Computed values

With DFT (PBE), we obtain for Pd-site Zn in L12 PdCu3 (site fraction 1/8) a substitution energy E_sub of -0.02 eV.

With r2SCAN meta-GGA, we obtain for the (11-20) surface of AlGa2As3 (P3m1, #156) (6.0 Å thick film) an ionization potential (IP) of 5.40 eV.